[HSE06 hybrid DFT] Ca₂CdSbP [Cmc2₁, orthorhombic]: computed Eg^dir = 1.28 eV, computed band gap including spin-orbit coupling = 0.91 eV, computed direct band gap with SOC = 1.19 eV
[r2SCAN+rVV10] C₉H₇NS [P2₁2₁2₁, orthorhombic]: average volume of carbon atoms by Bader partitioning = 11.0 Å^3, average volume of hydrogen atoms by Bader partitioning = 6.3 Å^3, average volume of nitrogen atoms by Bader partitioning = 15.7 Å^3, average volume of sulfur atoms by Bader partitioning = 24.7 Å^3
[r2SCAN+rVV10] Ca₂SbAs₂ [P4/mbm, tetragonal]: elastic modulus c11 = 79.0 GPa, elastic modulus c12 = 62.7 GPa, elastic modulus c13 = 29.7 GPa, elastic modulus c33 = 103 GPa, elastic modulus c44 = 19.6 GPa, elastic modulus c66 = 48.8 GPa
[r2SCAN meta-GGA] YAu₃ [Fm-3m, cubic]: ε″ (interband, 3 eV) = 2.7, ε″ (interband, 5 eV) = 6.5
[r2SCAN+rVV10] ordered CdTe₀.₂₅Se₀.₇₅ [Pmm2, orthorhombic]: bulk elastic modulus = 51 GPa
[r2SCAN+rVV10] FrNaCl₂ [P4/nmm, tetragonal]: V/N = 33 Å3/atom
[r2SCAN meta-GGA] Ti₃RhC [Cmcm, orthorhombic]: elastic modulus c44 = 36.1 GPa, elastic modulus c55 = 72.2 GPa, elastic modulus c66 = 39.9 GPa
[r2SCAN meta-GGA] PaCo₂Ir [P4/mmm, tetragonal]: DOS at the Fermi level (SOC included) = 0.54 per eV per atom
[r2SCAN meta-GGA] BaCaZnSn [F-43m, cubic]: elastic modulus c11 = 58.6 GPa, elastic modulus c12 = 17.9 GPa, elastic modulus c44 = 21.3 GPa
[r2SCAN meta-GGA] K₂Ru(NO)(NO₂)₂Cl₃ [P2₁/m, monoclinic]: bulk elastic modulus = 16 GPa
[r2SCAN meta-GGA] Dy3Cu4Si4 [Immm]: Dy 5d projected DOS at the Fermi level (states/eV per Dy atom) = 0.32, Cu 3d projected DOS at the Fermi level (states/eV per Cu atom) = 0.084, Si 3p projected DOS at the Fermi level (states/eV per Si atom) = 0.17
[r2SCAN meta-GGA] NaZnSiO3(OH) [P212121]: V/N = 12 Å3/atom
[r2SCAN meta-GGA] Li₄MgTeO₆ [C2, monoclinic]: NN Te–O separation = 1.92 Å, NN Mg–O separation = 2.06 Å, NN Li–O separation = 2.07 Å
[r2SCAN meta-GGA] Mn₆Ni₁₆P₇ [Fm-3m, cubic]: average partial charge on manganese by Bader partitioning = 0.81 e, average partial charge on nickel by Bader partitioning = -0.08 e, average partial charge on phosphorus by Bader partitioning = -0.52 e
[HSE06 hybrid DFT] NaAgGaF₆ [P4₂nm, tetragonal]: max. abs. magnetic moment per Ag atom (within atomic spheres) = 0.66 μ_B
[r2SCAN meta-GGA] SrNi₄Sn₂ [I4/mcm, tetragonal], 119Sn Mössbauer spectrum: isomer shift at Sn nuclei (CaSnO₃ or SnO₂ standard) = 1.50 mm/s, quadrupole splitting (QS) at the Sn site = -0.88 mm/s, zz component of the Sn electric-field-gradient tensor in its principal axis system = 9.99 ×10²¹ V/m², EFG asymmetry (Sn) = 0.63